GGA-PBEsol gives BaPd5 (P6/mmm, #191) (DFT-r2SCAN optimised crystal structure) a product of bulk resistivity and electron mean free path for current along a, with constant mean free path of 13.9 ×10⁻¹⁶ Ω m², a ρ₀λ product along c (constant mean free path approximation) of 7.86 ×10⁻¹⁶ Ω m² and a resistivity × mean free path (constant MFP, based on direction-averaged conductivity) of 11.1 ×10⁻¹⁶ Ω m².
RPBE gives Nb-segregated Mo(001)/TiN(001) coincidence interface (solute coverage 1 atom per 0.79 nm², 8:9 coincidence cell, 45° rotation, TiN strained -0.7% and -0.7%) (remark: the same calculation in r2SCAN missed its lab check; an idealized interface, with no sites tried inside the TiN) a Rice-Wang change in cleavage work per impurity atom (negative when embrittling), impurity left on the Mo side of the cleaved interface of 0.33 eV.
r²SCAN+rVV10 predicts that an F atom (bonded to Hf, and to Ti of the surface; one of 4 alike) of intact adsorbed HfF4 on clean (100) surface of TiN (θ = 0.86 nm⁻²) has a r(F-Hf) of 2.01 Å, a F–Ti(surf) bond length of 2.22 Å and a perpendicular height above the outermost heavy atom of the adsorbate-free substrate of 2.1 Å.
LAK on r²SCAN geometries gives an O atom (bonded to 3 In and 1 Zn; 3.17 Å from the defect) at an O vacancy (charge 0; the missing O was bonded to 3 In; nearest metals In at 1.8 Å, In at 1.8 Å, In at 2.1 Å, Ga at 3.6 Å and Zn at 3.7 Å) in amorphous In-Ga-Zn oxide (In:Ga:Zn = 3:1:2) (remark: such values missed their lab check; a learned potential made the glass) an oxygen-17 quadrupolar coupling C_Q of 1.69 MHz.